Computed values

reaction H2* + Cl* → HCl* + H* on Si-terminated IrSi(011) (axes b < a < c) precovered with 8.9 Cl per nm², 1.57 nm² cell by RPBE//rev-vdW-DF2 (remark: it binds differently on the clean surface) -> ΔETS relative to the clean surface (gas-phase reference for both) 1.43 eV
WSe2, recoiling Se atom, 2H polytype, bonded to 3 W, 168-atom cell at 0 K, at r2SCAN+rVV10's lattice, kicked about 3° off [11-20], 47° from pointing at a bonded neighbour, on a line that passes 0.2 Å from the Se atom 3.3 Å ahead, one trajectory after a recoil of 29.7 eV by r2SCAN molecular dynamics -> PKA displacement magnitude Δr(t = 60.79 fs) 2.50 Å, PKA displacement magnitude Δr(t = 91.85 fs) 2.94 Å, PKA displacement magnitude Δr(t = 141.93 fs) 2.76 Å, PKA displacement magnitude Δr(t = 206.41 fs) 2.30 Å, PKA displacement magnitude Δr(t = 308.83 fs) 3.73 Å, PKA displacement magnitude Δr(t = 465.91 fs) 3.09 Å
the reaction Ti(CH3CH(CH2)CH3)CpCl2* → TiCpCl2* + CH3CH(CH2)CH3* on Al-terminated γ-TiAl(110) by harmonic transition-state theory on optB88-vdW//rev-vdW-DF2 (remark: the same calculation in rev-vdW-DF2 missed its lab check on barriers; a lower path, on which other bonds change too, may exist) -> log10(kf/s⁻¹) at 200 °C 5.6, log10(kf/s⁻¹) at 300 °C 7.0, log10(kf/s⁻¹) at 400 °C 8.0, log10 kb (s⁻¹ per site, unit coverages) at 300 °C 0.9
GaInZnO4 (space group R3m, No. 160), substitutional iron on the indium site (Fe_In), ordered model, neutral, 5 unpaired electrons by r2SCAN + T-matrix (remark: not checked against measurements; leaves out scattering by the defect's spin or reorientation; the real, disordered material conducts heat much less well) -> lowest-lying phonon scattering resonance frequency, phase-shift derived, sharp or broad 3.3 THz
SiC (space group F-43m, No. 216), Ta on Si's site at the Si core of the 90° Shockley partial, Burgers vector 1/6⟨112⟩, line along ⟨110⟩, glide plane (111), core structure: glide set, with the double-period reconstruction, one defect per 12.3 Å of line by r²SCAN (remark: not checked against measurements) -> +1/0 charge-state transition energy at the dislocation core, referenced to the bulk valence band edge 1.64 eV
gas-phase dissociative ionization e⁻ + Cu(nacnac)(PF3) → Cu(PF3) + nacnac⁺ (rearranged) + 2 e⁻, nacnac: N,N'-dimethyl-2,4-pentanediiminato by B2GP-PLYP-D3(BJ)//ωB97X-D3(BJ) (remark: not checked against measurements) -> 0 K thermochemical limit for the reaction 9.21 eV
BCl3 on unpassivated Si(111) (2×2) with adatoms and rest atoms, coverage 0.65 per nm², intact by r2SCAN+rVV10 (remark: at best metastable, as a reacted form is lower in r2SCAN+rVV10) -> surface deformation energy 0.16 eV, adsorbate distortion energy 1.49 eV, adsorbate-surface interaction energy relative to the deformed fragments -3.05 eV, change in nonlocal dispersion energy on adsorption -0.31 eV, change in zero-point energy upon adsorption 0.00 eV, highest harmonic wavenumber of the adsorbate 671 cm⁻¹
monoclinic HfO2 (space group P21/c), Nb on Hf's site next to Sc on Hf's site, charge +1, spin 1/2, about C1 symmetry, nucleus: Nb with 7 O at 1.88 to 2.28 Å, part of the defect, 4.27 Å from the atom with the most spin by DD-PBE0 on HSE06 geometries -> Voronoi spin population of the atom -0.001 electrons
m-phase HfO2(001) contacted on both sides by Ti3AlC(001), O atom (bonded to 1 Si at 1.63 Å, 1 Hf at 2.04 Å and 1 Ti at 2.07 Å; bonded to the added Si; 2.0 Å into the monoclinic HfO2(001) from the electrode's outer plane) at Si on Hf's site (2.9 Å into the monoclinic HfO2(001) from the electrode's outer plane) in a stack by LAK ΔSCF on r2SCAN geometries (remark: atoms' shifts narrowly missed their lab check; one small model of the interface; the stack's own moments are left out; the shift's zero is unsure by a few tenths of an eV) -> O 1s core-level binding-energy shift ΔEB from the mean peak position 3 to 5.5 Å from the metal in monoclinic HfO2(001) with the defect absent 0.27 eV
Si(OH)3–CH3 + H3O⁺(aq) (Si–C acid hydrolysis, low-k OSG cluster model), 2 further explicit waters, etchant at 1 mol/L, dissociative path by LC-ωPBE-D3(BJ)/SMD//B3LYP-D4 (remark: this method missed its lab check; the change with temperature is unreliable; probably too high, as the hydronium must stay beside the bond) -> decadic logarithm of the Eyring–Polanyi rate per bond in s⁻¹ at 80 °C with etchant at 1 mol dm⁻³ -13.0, decadic logarithm of the Eyring–Polanyi rate per bond in s⁻¹ at 160 °C with etchant at 1 mol dm⁻³ -9.7
outward diffusion of boron at the Ni-terminated δ-Ni2Si(100) surface, axes b < a < c, 1.9 B atoms/nm², from its most stable site 2.15 to 4.3 Å deep to that up to 2.15 Å deep by rev-vdW-DF2 + harmonic transition-state theory (remark: not checked against measurements; a host atom moved far off its site; metastable, as a structure with a displaced host atom lies lower; a whole plane shifted sideways, so it may depend on the slab's size) -> log10 of the rate coefficient in 1/s at 200 °C 7.0, log10 of the rate coefficient in 1/s at 300 °C 8.0, log10 of the rate coefficient in 1/s at 400 °C 8.7
m-ZrO2, germanium–tantalum complex (Ge_Zr–Ta_Zr), charge 0, spin 1/2, about C1 symmetry, nucleus: Zr with 7 O at 2.05 to 2.28 Å, 3.65 Å from the atom with the most spin by HSE06 (remark: hardly checked against measurements for such a metal; this charge is never the stable one; the isotropic part is numerically unsure by about 3 MHz; the isotropic part lacks core polarization) -> A(⁹¹Zr) principal value (smallest in magnitude) -4.97 MHz, A(⁹¹Zr) principal value (middle in magnitude) -5.60 MHz, ⁹¹Zr hyperfine interaction tensor eigenvalue of greatest magnitude -9.55 MHz